Task: estimate the DFT (r2SCAN) result for W on Si's site at the 90° Shockley partial in elemental silicon (space group Fd3̄m) (Burgers vector 1/6⟨112⟩, line along ⟨110⟩, glide plane (111), core structure: glide set, with the double-period reconstruction, one defect per 15.4 Å of line).
Answer: d_min(W–X) in bulk, X = any neighboring atom, charge state 0 2.44 Å, Lowdin charge of W, bulk defect in charge state 0 0.45 e, Hirshfeld-projected atomic moment of tungsten in the bulk for defect charge 0 1.46 μ_B and V_rel in bulk (charge state 0) 6.2 Å³

Q: What does DFT (r2SCAN) give for migration of the In(Sc)–V(Sc) pair in C-type scandium sesquioxide (path: the lowest for long-range travel, charge -3) (remark: not checked against measurements)?
A: The migration energy ΔE_m is 2.43 eV.

Q: What does r2SCAN+rVV10 give for Co_2/α-cristobalite SiO₂(101), Cl coverage 4.9 per nm² (adsorbed without reacting with the surface) (remark: this method missed its lab check; rests on an intact structure that is metastable against reacting with the surface; the flat form may be barely stable, or a saddle)?
A: The heaped or upright form energy, taken relative to the flat-lying form is 0.16 eV.

Q: What does harmonic transition-state theory on optB88-vdW//rev-vdW-DF2 give for the reaction SiH2I2* → SiH2I* + I* on Mo(110) (remark: the same calculation in rev-vdW-DF2 missed its lab check on barriers; it probably has a faster way to split; no saddle, as the path falls straight to the products; a reactant or product has no intact minimum; further bonds break past the saddle)?
A: The common logarithm of the rate constant of the back reaction in s⁻¹ per site, at 300 °C and unit coverages is -15.9.

Task: estimate the r2SCAN molecular dynamics result for the recoil ejection of SiBr from the surface of β-Si3N4(0001) with 6.0 NH2 and 6.0 NH per nm², then modified (NH2 replaced by Br: 0.7 per nm²) (kick along the outward normal to the group SiBr as a whole, which has 3 Si-N bonds to the surface and whose Si lies 2.30 Å below the highest atom, 1.50 nm² cell at 0 K, one trajectory after a recoil of 64.16 eV, the departing fragment being the kicked atoms with any ligands that hung on them, less any that have broken away).
Answer: decelerating force on the departing fragment at 36.67 fs 3.77 eV/Å, decelerating force on the departing fragment at 41.91 fs 3.47 eV/Å, decelerating force on the departing fragment at 87.02 fs 0.29 eV/Å and decelerating force on the departing fragment at 105.52 fs 0.12 eV/Å

Q: What does hybrid DFT (HSE06) give for an As vacancy near the interface of Al2O3 on cation-terminated In0.5Ga0.5As(001) (7.9 Å into the In0.5Ga0.5As from interface 1, the upper cation-terminated (001) face of In0.5Ga0.5As against Al2O3, at a site bonded to 2 Ga + 2 In) (remark: one site in one model)?
A: The total spin moment in charge state -1 is 0.00 μ_B and the min. Ga-In distance across vacancy (charge state -1) is 2.84 Å.

Q: What does DLPNO-CCSD(T)/CBS//B3LYP-D4 plus ωB97M-V/SMD solvation with no outer waters give for the aqueous half-reaction [GeF(OH)3(H2O)] + 2 H⁺ + 2 e⁻ ⇌ [GeF(OH)(H2O)2] + H2O (remark: the same calculation in ωB97M-V/SMD missed its lab check; the method's mean absolute error on like measurements is 0.29 V)?
A: The standard reduction potential vs. SHE is -0.17 V.

Q: What does r2SCAN+rVV10//rev-vdW-DF2 give for CH3F adsorbed on Al-terminated Ni2Al3(10-11) (remark: the same calculation in rev-vdW-DF2 missed its lab check)?
A: The adsorption energy E_ads (negative = bound) is -0.45 eV and the formation energy w.r.t. CH₄(g) + HF(g) + H₂(g) is 0.75 eV.

Q: What does rev-vdW-DF2 give for gaseous C10H16N2S4Te (SMILES S=C(S[Te]SC(=S)N1CCCC1)N1CCCC1) (from the crystal with space group P21/c, 4 formula units per primitive cell)?
A: The dipole moment magnitude is 3.87 D and the mean r(Te–S) is 2.562 Å.

Task: estimate the DFT (r2SCAN) result for La on Hf's site next to interstitial H in monoclinic HfO2 (space group P21/c) (charge -2) (remark: such values missed their lab check).
Answer: O 1s E_B(defective) − E_B(pristine) in the initial-state picture for an atom 1.9 Å from the defect centre -0.89 eV, O 1s E_B(defective) − E_B(pristine) in the initial-state picture for an atom 2.1 Å from the defect centre -0.76 eV, O 1s E_B(defective) − E_B(pristine) in the initial-state picture for an atom 2.7 Å from the defect centre -0.52 eV, initial-state ΔE_B(O 1s), defective minus perfect crystal, for a single atom 2.8 Å from the defect centre (lower signed value of 2 site types there) -0.65 eV, initial-state O 1s core-level shift (CLS, binding-energy scale) from pristine bulk for one atom in the shell 2.8 Å from the defect center, higher in value of the shell's 2 site classes -0.37 eV and O 1s E_B(defective) − E_B(pristine) in the initial-state picture for an atom 2.9 Å from the defect centre -0.22 eV

Task: estimate the DFT (r2SCAN) result for a Zn atom (bonded to 4 O; 3.67 Å from the defect) at interstitial H (charge -1; as H on metal; nearest metals Zn at 1.7 Å, Zn at 1.7 Å, Ga at 2.6 Å, Ga at 3.0 Å and Zn at 3.6 Å) in amorphous In-Ga-Zn oxide (In:Ga:Zn = 1:3:2) (remark: such values missed their lab check; a learned potential made the glass; usually not the lowest form at this charge).
Answer: ⁶⁷Zn quadrupole coupling constant (C_Q) 24.7 MHz and electric field gradient asymmetry parameter 0.36

Task: estimate the RPBE result for WC (space group P-6m2) (WC-type structure, in biaxial tension in (11-20), equal strains in the plane, free along its normal).
Answer: mean in-plane true stress σ_∥ (biaxial ε = 0.8%) 6.67 GPa, mean in-plane true stress σ_∥ (biaxial ε = 2%) 16.1 GPa, mean in-plane true stress σ_∥ (biaxial ε = 4%) 30.0 GPa, mean in-plane true stress σ_∥ (biaxial ε = 6%) 41.4 GPa, mean in-plane true stress σ_∥ (biaxial ε = 8%) 50.4 GPa and mean in-plane true stress σ_∥ (biaxial ε = 10%) 56.9 GPa

Q: What does DFT (r2SCAN) give for a Ga atom (bonded to 5 O at 1.86 to 2.13 Å) in amorphous In-Ga oxide (In:Ga = 1:1) (defect-free, quenched sample 6) (remark: such values missed their lab check; a learned potential made the glass)?
A: The ⁷¹Ga quadrupole coupling constant (C_Q) is 12.0 MHz and the electric field gradient asymmetry parameter is 0.56.

Q: What does DFT (r2SCAN) give for an In atom (bonded to 5 O; 3.87 Å from the defect) at an O vacancy holding one H (charge -1; as H on metal; the missing O was bonded to 1 Ga and 3 Zn; nearest metals Zn at 1.7 Å, Ga at 2.1 Å, Zn at 2.5 Å, Zn at 2.8 Å and In at 2.8 Å) in amorphous phase of In-Ga-Zn-O with 2:1:2 cation stoichiometry (remark: not checked against measurements; a learned potential made the glass; it may ionize in a larger cell; metals trap two of the electrons, and in HSE06 such forms are almost never as stable as charge +1; without the cell's charged background, about 0.2 eV higher per unit of positive charge; with the core hole its sign may differ)?
A: The initial-state In 1s core-level shift (CLS) from the mean In binding energy in the defect-free film is -0.15 eV and the In 1s binding energy shift in the initial-state approximation, relative to the same atom without the defect is -0.12 eV.

Q: What does HISS give for the •Si≡O3 defect near the interface of SiO₂ on Si-strained Si₀.₇₅Ge₀.₂₅(001) (3.6 Å into the amorphous SiO2 from interface 2, total charge 0, reaction: Si-H + NH3 → Si-NH2 + H2) (remark: one path at one site in one model; an end point may not be fully relaxed; the reactants have a lower arrangement; not checked against measurements)?
A: The ΔE‡ (forward) is 1.57 eV.

Q: What does harmonic transition-state theory on RPBE//rev-vdW-DF2 give for the dissociation step *CH₂C(CH)CH → *CH₂CCH + *CH on the (110) facet of RuAl terminated by both Al and Ru?
A: The log10(k_1/s⁻¹), forward step, T = 200 °C is 10.5, the log10(k_1/s⁻¹), forward step, T = 300 °C is 11.0, the log10(k_1/s⁻¹), forward step, T = 400 °C is 11.3 and the common logarithm of the rate constant of the back reaction in s⁻¹ per site, at 300 °C and unit coverages is 3.2.

Task: estimate the r2SCAN with half a core hole result for an O atom (neighbours In at 2.03 Å (which has 4 O), In at 2.04 Å (4 O), In at 2.12 Å (6 O); 1.82 Å from the defect) at an O vacancy (charge +2; the missing O was bonded to 3 In and 1 Ga; nearest metals In at 2.3 Å, Ga at 2.4 Å, In at 2.5 Å, In at 3.2 Å and Ga at 3.5 Å) in non-crystalline In-Ga oxide of metal composition In:Ga = 2:1 (1 eV smearing, energy calibration from the experimental ZnO peak position) (remark: not checked against measurements; a learned potential made the glass).
Answer: O K-edge σ_abs at peak 1 of 4 1.21 Mb, σ_peak (O K-edge, 2nd of 4 peaks) 0.91 Mb, O K-edge NEXAFS cross section at the 3rd of 4 maxima 0.46 Mb and σ_abs at the 4th of 4 O K-edge maxima 0.47 Mb

Task: estimate the DFT (r2SCAN) result for an O atom (bonded to 1 In, 1 Ga and 1 Zn; 3.40 Å from the defect) at an O vacancy holding one H (charge -1; as H on metal; the missing O was bonded to 1 Ga and 2 Zn; nearest metals Zn at 1.6 Å, Ga at 1.6 Å, Zn at 2.6 Å, Zn at 2.7 Å and Zn at 3.4 Å) in amorphous phase of In-Ga-Zn-O with 2:1:1 cation stoichiometry (remark: such values missed their lab check; a learned potential made the glass; it may ionize in a larger cell; metals trap two of the electrons, and in HSE06 such forms are almost never as stable as charge +1).
Answer: ¹⁷O QCC (C_Q) -3.16 MHz and electric field gradient asymmetry parameter 0.40

Q: What does r2SCAN+rVV10 on r2SCAN geometries give for cleavage through a sheet of Co on Ru sites in the (0001) plane of Ru (space group P63/mmc) (7.9 Co per nm² or 1 per 2 primitive cells of the plane, neutral cell, cut between atomic planes 2.13 Å apart) (remark: not checked against measurements)?
A: The relaxed cleavage energy (sum over both faces) is 6.04 J m⁻².

Task: estimate the r2SCAN+rVV10 result for the Ruddlesden-Popper form of Ba₄Hf₃O₁₀ ((001) film, 0% epitaxial strain, I4/mmm structure) (remark: not checked against measurements).
Answer: effective coordination number of Hf 6, maximum Hf displacement from the ideal position 0.03 Å and maximum O displacement from the ideal position 0.03 Å

Task: estimate the PBEsol on r2SCAN+rVV10 geometries result for a wurtzite-type AlN(0001) capacitor with Ti-terminated TiN(111) electrodes at zero bias (8 cation planes thick, rock-salt TiN strained to fit the film, abrupt single-domain model, with 1/3 N removed for each outermost cation at its top interface, polarized toward the top interface) (remark: not checked against measurements; includes any change in the interface's reconstruction).
Answer: energy change from the stoichiometric interface (relative to N2 at 0 K, uncorrected) 3.68 eV per N removed

Task: estimate the HSE06-D3(BJ)//r2SCAN+rVV10 result for the reaction ZrI* + F* + SiI4(g) → ZrI2* + SiFI3(g) at the added Zr atom (originally bonded to 6 F) on β-ZrF₄(100) with one extra ZrF₄ unit (1.54 nm² surface cell) (remark: not checked against measurements).
Answer: reaction energy of the ligand's uptake -0.16 eV

Q: What does PBEsol on HSE06 geometries give for Al on C's site next to a vacancy of C in C (space group Fd-3m) (charge -1, spin 1, about D3d symmetry, nucleus: C with 4 C at 1.54 to 1.55 Å, 2.46 Å from the atom with the most spin, mean of 6 alike)?
A: The carbon-13 contact hyperfine coupling is 4.56 MHz, the dipolar part of the ¹³C hyperfine interaction, (A∥ − A_iso)/2 is 1.05 MHz and the atomic spin population (Voronoi partitioning) is 0.014 electrons.

Q: What does PBEsol + Landauer transport give for the MnP-type NiSi (011) twin boundary with Zn in place of Ni (3.01 at/nm² of solute) (remark: the same calculation in r2SCAN missed its lab check on pure metals' clean boundaries; may not be converged)?
A: The additional specific resistance due to the solute is 0.070 fΩ m², the RA is 1.85 fΩ m², the R̄ is 51.3 % and the conductance per area from the Landauer formula is 0.2775 ×10¹⁵ S/m².